Calculated properties

formula & space group & system & theory & remark & result \\
\hline
4H-carborundum & - & defect pair of Al incorporated on the Si sublattice and Sc incorporated on the Si sublattice, lowest-energy structure taken separately for each charge & r²SCAN & the spin is unsure; not checked against measurements & charge-state transition level (0/1-) referenced to the VBM 0.16 eV; pressure coefficient of the (0/-1) charge transition level with respect to the valence band edge 1 meV/GPa; pressure coefficient of the energy separation from the (0/-1) level up to the CBM 1 meV/GPa \\
second intermediate in the aqueous cleavage of the B-O bond of B(OH)2-OSi(OH)3 (a cluster model of borosilicate glass) by HF2⁻ & - & 6 further explicit waters, etchant at 1 mol/L, associative path; at this point: adduct & ωB97M-V/SMD//B3LYP-D4 & - & WBI(B–O_leaving) 0.51; intrinsic atomic orbital (IAO) charge on the B center 0.96 e; IAO charge on the leaving O -0.79 e; new-bond B–F Wiberg index 0.72 \\
oxygen vacancy (V_O) in the vicinity of the SiO$_{2}$/GaN(1$\bar{1}$00) interface & - & a-SiO$_{2}$ side, 5.4 Å from interface 1, site with 2 Si nearest neighbors & HSE & one site in one model; shallow levels aren't counted & equilibrium trap charge state with the Fermi level at E$_{v}$ of GaN 2 e; stable charge state for the Fermi level at the GaN conduction band minimum 0.00 e \\
LaAlO$_{3}$ in non-crystalline form & - & reaction La-O + H2 → La-H + H-O of one molecule with one La-O bond, one representative 2.64 Å bond, the attacked lanthanum having 7 O neighbours and the leaving O having 2 Al and 1 La neighbours at 92° and 113° from the bond, in the reacted configuration & r2SCAN+rVV10 & a learned potential made the glass; other bonds change too; the attacked bond doesn't fully break & distance between the attacked La and the leaving O 3.02 angstrom; distance of the molecule's attacking hydrogen atom from the attacked lanthanum atom 2.41 angstrom; r(attacking H···transferred H) 3.90 angstrom; d(O_leaving–H_transferred) 0.98 angstrom \\
(110)-oriented silicon in which every top surface atom carries one F atom & - & etch step H(g) → H (on the site's own Si), with none of the surface's bonds parted (the first reaction of H• near the Si-Si chain bond of (*Si)(*SiF)2SiF), simulation cell of 1.25 nm² & r2SCAN+rVV10 & not checked against measurements & energy change on forming the product from the separated reactants -0.74 eV \\
bond scission in SiBr$_{3}$Cl* yielding SiBr$_{3}$* + Cl* on Si-terminated HfSi(210) (axes chosen so that b < c < a) & - & - & harmonic transition-state theory on RPBE//rev-vdW-DF2 & the path may rise further; only an estimate, as no saddle converged; further bonds break past the saddle; the reactant is unbound in this method, so this means little & log10(k$_{f}$/s⁻¹) at 200 °C 12.0; log10(k$_{f}$/s⁻¹) at 300 °C 12.0; log10(k$_{f}$/s⁻¹) at 400 °C 12.0 \\
α-aluminium oxide & - & vanadium incorporated on the Al sublattice, lowest-energy structure taken separately for each charge & DD-r2SCAN & not checked against measurements & charge-state transition level (0/1-) referenced to the VBM 6.03 eV; pressure coefficient of the (0/-1) charge transition level with respect to the valence band edge 18 meV/GPa; pressure coefficient of the energy separation from the (0/-1) level up to the CBM 32 meV/GPa \\
rutile germanium oxide & - & defect pair of Al incorporated on the Ge sublattice and Ga incorporated on the Ge sublattice, -1 charge state, S = 1/2, symmetry close to Cs & HSE & - & integrated spin density summed over all Al sites -0.01 electrons; integrated spin density summed over all Ga sites -0.01 electrons; integrated spin density summed over all Ge sites -0.01 electrons; integrated spin density summed over all O sites 1.03 electrons \\
amorphous oxide of In and Ga in the atomic ratio 3:1 & - & O atom (bonded to 3 In and 1 Ga; 3.41 Å from the defect) at interstitial H (charge +1; as a hydroxyl; nearest metals Ga at 2.5 Å, In at 2.5 Å, In at 2.6 Å, In at 2.6 Å and In at 3.1 Å) & LAK on r2SCAN geometries & such values missed their lab check; a learned potential made the glass & ¹⁷O quadrupole coupling constant (C_Q) -2.92 MHz \\
In-Ga-Zn oxide (amorphous, 1:3:6 metal atomic ratio) & - & Zn atom (bonded to 6 O at 2.08 to 2.46 Å), quenched, defect-free, sample ID 6 & r²SCAN & such values missed their lab check; a learned potential made the glass & zinc-67 quadrupolar coupling C_Q -14.4 MHz; EFG asymmetry parameter η 0.40 \\
gaseous CoCl2(thf) & - & name: dichloro(tetrahydrofuran)cobalt & ωB97X-D3(BJ) & - & zero-point energy E$_{ZP}$ 3.322 eV \\
single sulfur atom on the (110) face of tungsten & - & - & RPBE & the same calculation in r2SCAN+rVV10 missed its lab check on barriers & adatom migration barrier for hopping in the most favourable direction 0.606 eV \\
reaction of the H$_{2}$PO$_{4}$⁻ anion with Al(OH)$_{2}$(H$_{2}$O)–NHAl(OH)$_{2}$(H$_{2}$O) (model compound for AlN) that cleaves the Al–N linkage in water & - & 3 additional explicit water molecules, 1 M etchant, pathway in which the metal first binds the incoming group & PBE0-D3(BJ)/SMD//B3LYP-D4 & this method missed its lab check; includes the metal's uptake of water; the metal may hold too few waters; forms with a further bridge, which can be much lower, were left out & G(TS1) − G(separated reactants) for Al–O formation at 25 °C 1.3 kJ mol⁻¹ \\
Hf$_{0.5}$Zr$_{0.5}$O$_{2}$ in the polar orthorhombic (Pca2₁) phase with anion-site C (3.12%) and compensating vacancies on 3.12% of the O sites & - & fully relaxed, single Hf$_{16}$Zr$_{16}$C$_{2}$O$_{60}$ SQS & GGA-PBEsol & not checked against measurements & Hill bulk modulus, B$_{H}$ 215 GPa; polycrystalline shear modulus in the Hill approximation 96 GPa \\
H_i point defect near the interface of a-La$_{2}$O$_{3}$ on a-SiO$_{2}$ & - & d = 1.6 Å from interface 2 into a-La$_{2}$O$_{3}$, first shell: 1 La / 1 O (charge +1), 4 La (charge -1) & HSE & one site in one model; includes a wider rearrangement of the stack; not converged with the cell's size; its depth differs with its charge; this method missed its lab check & thermodynamic transition level ε(+1/-1) relative to the valence band maximum of amorphous La$_{2}$O$_{3}$ 3.21 eV; (+1/-1) charge transition level below the CBM of amorphous La$_{2}$O$_{3}$ 1.52 eV; thermodynamic transition level ε(+1/-1) relative to the valence band maximum of amorphous SiO$_{2}$ 5.35 eV; (+1/-1) charge transition level below the CBM of amorphous SiO$_{2}$ 2.13 eV \\
In-Ga-Zn oxide (amorphous, 1:1:2 metal atomic ratio) & - & Zn atom (bonded to 4 O; 2.86 Å from the defect) at an O vacancy holding two H (charge +2; as one H on metal and a hydroxyl; the missing O was bonded to 1 Ga and 2 Zn; nearest metals Ga at 1.9 Å, Zn at 2.0 Å, Zn at 2.5 Å, Ga at 3.3 Å and Zn at 3.4 Å) & r²SCAN & such values missed their lab check; a learned potential made the glass & zinc-67 quadrupolar coupling C_Q -20.7 MHz; EFG asymmetry parameter η 0.77 \\
SiI$_{2}$ adsorbed on Si-terminated NbSi$_{2}$(10$\bar{1}$2) with 15.6 × 10¹⁴ atoms/cm² of predeposited Si & - & in-plane cell area 1.53 nm² & rev-vdW-DF2 & this method missed its lab check on clean surfaces; the surface itself rearranges; the layer rearranges into a lower form than its reference; an adsorbed state may be short-lived; the layer has a lower arrangement that the search missed; the layer is metastable & surface binding energy of the adsorbate, E$_{b}$ (negative if bound) -2.56 eV \\
cubic carbon & Fd$\bar{3}$m & defect pair of substitutional O and substitutional S, lowest-energy structure taken separately for each charge & HSE & - & formation enthalpy change ΔH$_{f}$ of the defect (q = +1, E$_{F}$ = E$_{VBM}$) at -1.5% hydrostatic volumetric strain 501 meV; formation enthalpy change ΔH$_{f}$ of the defect (q = +1, E$_{F}$ = E$_{VBM}$) at +1.5% hydrostatic volumetric strain -492 meV; E$_{f}$(ε) − E$_{f}$(0) for charge state q = +1 with E$_{F}$ at the VBM, biaxial strain ε = -2% in the (001) plane, most favorable orientation 882 meV; E$_{f}$(ε) − E$_{f}$(0) for charge state q = +1 with E$_{F}$ at the VBM, biaxial strain ε = +2% in the (001) plane, most favorable orientation -1120 meV; formation energy at -1% strain under [110] uniaxial stress relative to the unstrained crystal, charge state +1, energetically most favourable orientation, Fermi level at the valence band maximum 171 meV; formation energy at +1% strain under [110] uniaxial stress relative to the unstrained crystal, charge state +1, energetically most favourable orientation, Fermi level at the valence band maximum -309 meV \\
hexagonal Ti$_{2}$AlC & P6$_{3}$/mmc & Ge diffusion via vacancies, substitutional on the Al site, paired with V_Al & r²SCAN & not checked against measurements & vacancy–solute binding energy, positive for attraction 0.17 eV \\
surface reaction Si$_{3}$H$_{8}$(ad) → SiH$_{3}$SiHSiH$_{3}$(ad) + H(ad) on the Si termination of C54-TiSi$_{2}$(111) in the presence of 5.9 preadsorbed I atoms per nm² & - & in-plane cell area 1.36 nm² & r2SCAN+rVV10//rev-vdW-DF2 & the same calculation in rev-vdW-DF2 missed its lab check on clean surfaces' barriers; it may split as it lands; the layer has a lower arrangement that the search missed & activation energy from the adsorbed reactant 1.25 eV \\
short-circuited TiN(111)/wz-Al$_{0.67}$Sc$_{0.33}$N(0001)/TiN(111) heterostructure with each electrode terminated by its Ti plane & - & 8 cation planes thick, ordered alloy with zigzag chains of the rarer cation, rock-salt TiN strained to fit the film, single domain, with In in place of all the outermost cations at its top interface, polarized away from the top interface & RPBE on r2SCAN+rVV10 geometries & not checked against measurements; the electrode is strained by up to 5.6%; an interface reacted & internal electric field along the film normal (positive along the polarization) -1.2 MV/cm \\
reconstructed a-Si$_{3}$N$_{4}$ surface with NH$_{2}$ and NH groups, further modified with 6.9 HCl per nm² & - & recoil ejection of SiCl2 from the surface, simulated at 0 K in a 1.16 nm² cell, one trajectory: SiCl$_{2}$ (2 Si-N bonds to the surface, Si 4.09 Å below the highest atom) kicked as a whole along the outward normal with 28.07 eV, the departing fragment being the kicked atoms plus any ligands held on them, less any that have broken away & r2SCAN molecular dynamics & a learned potential made the glass & restoring (binding) force on the ejecting fragment at 61.04 fs 2.74 eV/Å; restoring (binding) force on the ejecting fragment at 71.54 fs 2.59 eV/Å; restoring (binding) force on the ejecting fragment at 83.54 fs 1.76 eV/Å; restoring (binding) force on the ejecting fragment at 104.54 fs -0.69 eV/Å; restoring (binding) force on the ejecting fragment at 118.04 fs -0.34 eV/Å \\
monoclinic zirconium oxide & - & C incorporated on the O sublattice, O site in a shell of 4 Zr, mean radius 2.21 Å, charge states -1 and -2 with net moments of 1 μB and 0 μB respectively & r²SCAN & one charge is never the lowest (negative U); the host also self-traps holes; from an extrapolated curve; such barriers missed their lab check, and real ones can be far lower & height of the crossing point above the initial-state minimum in the configuration coordinate diagram, hole capture at q = -2 0.54 eV \\
gaseous HfCl2 & - & name: hafnium dichloride & binary-encounter-Bethe (BEB) theory on G0W0 levels//ωB97X-D3(BJ) & not checked against measurements & total ionisation cross section σ$_{ion}$ for 8 eV electrons 0.0224 Å²; total ionisation cross section σ$_{ion}$ for 10 eV electrons 0.641 Å²; total ionisation cross section σ$_{ion}$ for 12 eV electrons 1.20 Å²; total ionisation cross section σ$_{ion}$ for 15 eV electrons 3.16 Å²; total ionisation cross section σ$_{ion}$ for 20 eV electrons 6.19 Å²; total ionisation cross section σ$_{ion}$ for 30 eV electrons 9.64 Å² \\
Ta_i in amorphous ZrB$_{2}$ & - & atom relaxed after insertion at the largest voids, unweighted mean over sites & RPBE on r2SCAN geometries & not checked against measurements; a learned potential made the glass & dissolution energy relative to bulk Ta 0.39 eV \\
tetragonal FeNi & P4/mmm & cleavage along the (001) plane, L1_0 structure, cleaved between layers 1.77 Å apart into Ni- and Fe-terminated surfaces & GGA-PBEsol & not checked against measurements & relaxed cleavage energy (sum over both faces, 1×1 cell) 5.70 J/m²; unrelaxed cleavage energy (total for both faces) 5.77 J/m²; σ$_{max}$ of the rigid traction–separation curve 38.2 GPa; opening δ at σ$_{max}$ 0.6 angstrom; rigid W$_{sep}$ per broken bond 0.55 eV \\
O_i point defect near the interface of a-HfO$_{2}$ on a-InGa$_{3}$Zn$_{2}$O$_{8}$ & - & 6.3 Å into the amorphous InGa3Zn2O8 from interface 1, bonded to 1 Ga + 1 O at charge +1, bonded to 1 Ga + 1 In + 2 Zn at charge -2 & TASK & one site in one model; a metastable level in HSE06; includes a wider rearrangement of the stack; the defect moves or rebonds away from this site; not converged with the cell's size; its depth differs with its charge; the same calculation in HSE06 missed its lab check & thermodynamic transition level ε(0/-1) relative to the valence band maximum of amorphous InGa$_{3}$Zn$_{2}$O$_{8}$ 1.46 eV \\
interstitial Be in p-OSG (SiCOH), CH3/Si = 2/3 & - & averaged over the lowest-energy site in each cell & r2SCAN+rVV10 on r2SCAN geometries & not checked against measurements; the glass is a bond-switching model & charge-state transition level (2+/0) referenced to the VBM 2.43 eV \\
bare Ni(111) & - & ordered monolayer of C6H6O (R-OH → RO* + ½ H2, R = phenyl), 4.81 molecules per nm², 2 per cell & BEEF-vdW on rev-vdW-DF2 geometries & not checked against measurements & grafting energy per molecule from the vapour onto the ungrafted surface (favourable when negative) -0.37 eV; φ (uncoated substrate) 5.28 eV \\
H out-diffusion at the stepped Ru(10$\bar{1}$5) surface & - & H loading 9.9 atoms/nm² (10 per cell), one atom—the most weakly bound—moving from its preferred site 2.15–4.3 Å deep to its preferred site ≤ 2.15 Å deep, rest of the layer on the surface, without tunneling & r2SCAN+rVV10 + harmonic transition-state theory on rescaled rev-vdW-DF2 geometries and vibrations & not checked against measurements & log10 of the rate coefficient in 1/s at 200 °C 4.5; log10 of the rate coefficient in 1/s at 300 °C 6.0; log10 of the rate coefficient in 1/s at 400 °C 7.1 \\
antipolar orthorhombic (Pbca) ZrO2 with Al on 12.5% of the cation sites and W on 6.25% of the cation sites & - & stress-free, one quasi-random Zr26Al4W2O64 cell & r2SCAN+rVV10 & not checked against measurements & energy difference from the monoclinic phase, E − E$_{monoclinic}$ 82.5 meV per formula unit \\
vacant O site near the junction of SiO$_{2}$ with the (110) surface of Si & - & 5.0 Å into the amorphous SiO2 from interface 1, total charge 0, reaction: Si-Si + H2 → Si-H + H-Si & HSE06 + transition-state theory with a kT/h prefactor & one path at one site in one model; not checked against measurements & base-10 logarithm of the zero-point-corrected forward rate in s⁻¹ at 125 °C -13.5; base-10 logarithm of the zero-point-corrected forward rate in s⁻¹ at 400 °C -2.5; log10(k$_{rev}$/s⁻¹) with zero-point energy correction at 125 °C -18.8; log10(k$_{rev}$/s⁻¹) with zero-point energy correction at 400 °C -5.6 \\